Simulation summary

reaction in which Br2 in water oxidizes the germanium–tellurium bond of the GeTe model cluster GeH2(OH)-TeGeH3, microsolvated by 3 additional H2O, etchant at 1 M, multistep oxidative route, not the lowest identified / r2SCAN-D4/SMD//B3LYP-D4 (remark: this method missed its lab check; rough, as a constrained structure stands in for a saddle) / ΔG‡ at 25 °C (maximum rise in G from the reactants or any prior minimum) 29.6 kJ/mol
wet-etch step in which aqueous HF and H3O⁺ together break the Si-O bond of SiH(OH)2-OSiH3 (a cluster representing HSQ), associative mechanism, not the lowest pathway located, 3 additional explicit waters, preformed etchant complex at 1 mol/L / PBE0-D3(BJ)/SMD//B3LYP-D4 (remark: this method missed its lab check) / ΔG‡ at 25 °C (maximum rise in G from the reactants or any prior minimum) 65.4 kJ/mol
aqueous oxidation of the Si-H bond of Si(OSiH3)3-H (a cluster model of silicon's native oxide) by HO2⁻, microsolvated by 3 additional H2O, c(etchant) = 1 mol/L, oxidation in multiple steps / LC-ωPBE-D3(BJ)/SMD//B3LYP-D4 (remark: this method missed its lab check) / ΔG‡ at 25 °C (maximum rise in G from the reactants or any prior minimum) 87.9 kJ/mol / log10 of the per-bond transition state theory rate in s⁻¹ at 25 °C in 1 M etchant -2.6
wet-etch step in which aqueous F⁻ breaks the Ge-Si bond of the SiGe cluster model Ge(OH)3-SiH3, microsolvated by 3 extra waters, 1 mol/L etchant, associative route / r2SCAN-D4/SMD//B3LYP-D4 (remark: this method missed its lab check; ωB97M-V's barriers for Ge and SiGe are far above those from measured etch rates) / ΔG‡ at 25 °C (maximum rise in G from the reactants or any prior minimum) 134.5 kJ/mol / log10 of the per-bond transition state theory rate in s⁻¹ at 25 °C in 1 M etchant -10.8
Si–N bond cleavage in the silicon nitride cluster model Si(OH)3-NH2 by HF with H3PO4 in aqueous solution, 3 extra explicit H2O, [preassociated etchant] = 1 M, associative mechanism / ωB97M-V/C-PCM//B3LYP-D4 (remark: this method missed its lab check; ωB97M-V's Si-N barriers are far below those from measured etch rates) / ΔG‡ at 25 °C (maximum rise in G from the reactants or any prior minimum) 21.0 kJ/mol / per-bond log10 TST rate (rate in s⁻¹) for 1 M preassociated etchant at T = 25 °C 9.1
reaction of Si(NH2)3-NHSi(OH)3 (SiN cluster model) with liquid water to break the Si-N bond, 3 additional explicit water molecules, pure water, associative pathway, not the lowest one found / PBE0-D3(BJ)/SMD//B3LYP-D4 (remark: this method missed its lab check; ωB97M-V's Si-N barriers are far below those from measured etch rates) / ΔG‡ at 25 °C (maximum rise in G from the reactants or any prior minimum) 53.3 kJ/mol
the aqueous cleavage of the Si-O bond of Si(OSiH3)(OH)2-OH (a cluster model of SiO2) by H3PO4, 3 further explicit waters, etchant at 1 mol/L, associative path / ωB97M-V/SMD//B3LYP-D4 (remark: this method missed its lab check) / ΔG‡ at 25 °C (maximum rise in G from the reactants or any prior minimum) 54.3 kJ/mol / log10 of the per-bond transition state theory rate in s⁻¹ at 25 °C in 1 M etchant 3.3 / dilute-limit log k at 25 °C (k = second-order Eyring rate constant per bond in M⁻¹ s⁻¹) 3.3
aqueous Ge–O bond hydrolysis in the SiGe oxide cluster model GeF3-OSiH3, neat H₂O, associative path, 3 added explicit H₂O / ωB97M-V/C-PCM//B3LYP-D4 (remark: this method missed its lab check) / ΔG‡ at 25 °C (maximum rise in G from the reactants or any prior minimum) 44.7 kJ/mol / base-10 logarithm of the per-bond Eyring rate (s⁻¹) in neat water at 25 °C 5.0